Simulation summary

formula; space group; system; functional; result; experiment
Bi4Mg(P2O7)4; P1; -; DFT-r2SCAN; "2p orbital population per O atom (occupied states) 5.0; DOS-weighted average of E − E_VBM over occupied O 2p states -3.37 eV"; -
VIrP; Pnma; -; r2SCAN shifted to the HSE06 gap; "computed energy difference ΔE (absorption onset minus band gap) 0.35 eV; direct optical absorption onset E_onset at 10 μm⁻¹ 1.16 eV; direct-transition absorption coefficient α(589 nm) 58 per μm; maximum theoretical PV efficiency for a 0.5-micrometer-thick absorber (direct absorption only) 14.4 %"; -
RbNiInCl6; P312; -; r2SCAN+U+rVV10; μ_0M_s 0.091 T; -
Hf6SnSb2; P-62m; -; DFT-r2SCAN; maximum ρλ over the transport axes 59.5 ×10⁻¹⁶ Ω m²; -
Cu2MnTi3S8; R-3m; -; DFT-r2SCAN; atomic volume 17.9 Å^3/atom; -
RuRh2IrGa4; R-3m; iridium-193 Mössbauer spectra; DFT-r2SCAN; Ir isomer shift relative to Ir metal -1.04 mm/s; -
Ti2Ni9Cu; P4/mmm; -; DFT-r2SCAN; ΔE_f -0.28 eV atom⁻¹; -
cubic CaTiO3; Pm-3m; -; GW (G0W0 from r2SCAN); computed energy gap 3.74 eV; CaTiO3 (perovskite, Pnma): band gap = 3.5 eV (approximate)
Zr2Ru5SiB2; P4/mbm; -; DFT-HSE06; computed energy gap 0.00 eV; -
Ba4MnSn3O12; Im-3m; -; r2SCAN+U; "5p orbital population per Sn atom (occupied states) 0.9; DOS-weighted average of E − E_VBM over occupied Sn 5p states -4.29 eV; 2p orbital population per O atom (occupied states) 5.2; DOS-weighted average of E − E_VBM over occupied O 2p states -1.95 eV"; -
BaCoP; P21/c; -; DFT-r2SCAN; "Ba-site V_zz -9.61 ×10²¹ V/m²; electric field gradient asymmetry η at the barium nucleus 0.17; modulus of the barium nuclear quadrupole coupling e²Qq/h 54.9 MHz; highest Ba NQR frequency 27.6 MHz; Co-site V_zz -5.88 ×10²¹ V/m²; electric field gradient asymmetry η at the cobalt nucleus 0.77"; -
Fe2TaS3; P21/m; -; r2SCAN+rVV10; atomic volume 18.1 Å^3/atom; -
Yb2Be2NiSi2O10; P21/c; -; DFT-HSE06; computed min. direct gap 3.73 eV; -
Ac2H5; I41/amd; -; DFT-r2SCAN; "plasma frequency 2.41 eV; rms electron group velocity at E_F 4.94 ×10⁵ m/s; ρ·λ 44.4 ×10⁻¹⁶ Ω m²; smallest principal plasma frequency 1.97 eV; largest principal plasma frequency 3.10 eV; figure of merit ρλ along the optimal transport axis 31.4 ×10⁻¹⁶ Ω m²"; -
ScHf5N3; C2/m; -; DFT-r2SCAN; "average Bader volume per Sc atom 10.8 Å³; average Bader volume per Hf atom 18.1 Å³; average Bader volume per N atom 12.3 Å³"; -
K2CePuS4; P2/m; -; r2SCAN+rVV10; "formation energy relative to the convex hull 0.0 meV per atom; cohesive energy (E_coh) 4.83 eV atom⁻¹; D_calc 4.47 g/cm3"; -